First-principles data

formula; space group; system; functional; remark; result
single-layer GaInS₂Se with the α-In₂Se₃ structure, layer sequence S–Ga–Se–In–S from the bottom; -; relaxed starting from the polar arrangement, bottom metal 4-fold, top metal 6-fold coordinated; LDA; not checked against measurements; "a 3.751 Å; vertical centre-to-centre distance between the highest and lowest atoms 6.25 Å; middle-anion height above the mean metal plane 0.286 Å; out-of-plane polarization P_2D (positive upward) -12.71 pC/m; step in the planar-averaged electrostatic potential, upper vacuum minus lower -1.435 V"
intergranular diffusion of B along the Σ9 (114)[1-10] symmetric tilt boundary in bcc Mo; -; -; RPBE; the same calculation in r2SCAN missed its lab check; "energy barrier for interstitial boron migration parallel to [1-10] 1.82 eV; energy barrier for interstitial boron migration parallel to [22-1] 3.30 eV"
bare ruthenium (0001) substrate; -; band of the scissor of CH2 bonded to C and three Ru (one mode per cell) at the reacting site before the step Et* → CH2=CH2* + H* (earlier: Et is adsorbed alone), slab model with a cell area of 1.0 nm²; rev-vdW-DF2; not checked against measurements; I_IR per cell (E ⊥ surface) 0.0 km/mol
dissociation of SiHF₂* into SiF₂* and H* on the Si-terminated HfSi(210) surface (lattice parameters b < c < a); -; -; RPBE//rev-vdW-DF2; not checked against measurements; reaction energy with each species adsorbed separately 0.14 eV
H-terminated Ge(111) (one H per top Ge atom) with 0.8 HF per nm² adsorbed; -; in-plane supercell area: 1.25 nm2; r2SCAN+rVV10; a rebuilt layer, which a real surface needn't reach; "mean atoms-in-molecules (AIM) charge by Bader partitioning for added H with Ge coordination number 1 -0.35 e; mean length of the H-Ge bonds formed by added H with Ge coordination number 1 1.550 Å"
N2H4 adsorbed on GaN(0001), with NH2 on three in four of the top Ga atoms and NH3 on the rest; -; coverage 0.95 per nm², intact; rev-vdW-DF2//r2SCAN+rVV10; "not checked against measurements; the slab has an unscreened polarization field"; adsorption energy (negative if bound) -0.35 eV
alpha-quartz silica; -; S dopant on an O site next to a Mg dopant on a Si site, charge +1, spin 1/2, about C1 symmetry, nucleus: O with 2 Si at 1.62 Å, 2.95 Å from the atom with the most spin; HSE; this charge is never the stable one; integrated p spin density inside the atomic PAW sphere 0.011 electrons
ordered Mg₀.₂₅Zn₀.₇₅Se; P-43m; interstitial C, atomically ordered alloy; r²SCAN; -; "minimum C–Se interatomic distance in charge state +2 1.88 Å; minimum C–Se interatomic distance in charge state 0 1.83 Å; minimum C–Se interatomic distance in charge state -1 1.90 Å"
gallium phosphide; F-43m; struck Ga lattice atom, E_recoil = 13.1 eV, single run, T = 0 K, N = 144 atoms, CN = 4 (P), PKA direction [0.27 -0.77 1], 48° off the PKA→P bond vector, impact parameter b = 0.9 Å to Ga 3.8 Å ahead; PBEsol on r2SCAN geometries; not checked against measurements; stored defect energy after relaxation 5.56 eV
amorphous indium-zinc oxide (1:1 In:Zn); -; "O atom (bonded to 2 In and 2 Zn; 2.72 Å from the defect) at an O vacancy (charge +2; the missing O was bonded to 4 In; nearest metals In at 2.3 Å, In at 2.5 Å, In at 2.7 Å, In at 2.8 Å and Zn at 3.1 Å)"; r²SCAN; "such values missed their lab check; a learned potential made the glass; includes a lasting rearrangement of the glass"; "NQCC C_Q for ¹⁷O 1.60 MHz; quadrupole asymmetry parameter η 0.73"
paraguanajuatite (bismuth selenide); -; As dopant on a Bi site; DD-RSH-CAM; this method missed its lab check; stable dopant charge state q (the only one) 0.00 e
Al3Ir; P63/mmc; free-standing 0.95 nm diameter [2-1-10] nanowire, 20 atoms per repeat, as Al15Ir5, 300 K, current along the wire; PBEsol + non-self-consistent spin-orbit coupling on rescaled r2SCAN geometries; not checked against measurements; "Sharvin conductance 4.03 G₀; Sharvin conductance per unit area 0.437 ×10¹⁵ S/m²; bulk-normalized ballistic conductance per area 1.64; bulk-normalized conductivity (CRTA, same τ as bulk) 1.08"
monoclinic P21/c ZrO₂ doped with 12.5% Ce on the cation sites; -; polar-phase (001) in-plane lattice, ε_∥ = 0%, this phase in its lowest-energy epitaxial orientation, single quasirandom Zr₂₈Ce₄O₆₄ supercell; GGA-PBEsol; not checked against measurements; relative energy (polar Pca2_1 film = 0) -20.7 meV per formula unit
O diffusion along the Σ5(310)[001] symmetric tilt GB in bcc W; -; -; RPBE; the same calculation in r2SCAN missed its lab check; "energy of substitutional O relative to the lowest-energy O configuration there 1.39 eV; ΔE(O_i) relative to the most stable O state there 0.00 eV"
SiCl₂SiCl₃–Cl bond-breaking step Si₂Cl₆* → SiCl₂SiCl₃* + Cl* on Si-terminated NiSi₂(111) with 5.2 CH₂CHCH₂ nm⁻² preadsorbed; -; periodic surface cell of 1.15 square nanometres; RPBE//rev-vdW-DF2; "the surface itself rearranges; the layer has a lower arrangement that the search missed; the search may have missed a lower arrangement of the layer; the barrier may be too low, as DFT didn't follow the whole path; the reactant is unbound in this method, so this means little"; reaction barrier measured from the adsorbed reactant 3.25 eV
the reaction Zr(N(CH3)2)4(g) + 3/2 [Al(N(CH3)2)3]2(g) → ZrAl3(s) + 13 CH3NCH2(g) + 13/2 H2(g); -; -; optB88-vdW//rev-vdW-DF2; this method missed its lab check, putting depositions too far uphill; "reaction energy without zero-point or thermal corrections 21.30 eV; ΔG_rxn (200 °C, each gas at 1 bar) 6.70 eV; ΔG_rxn (300 °C, each gas at 1 bar) 4.15 eV; ΔG_rxn (400 °C, each gas at 1 bar) 1.59 eV"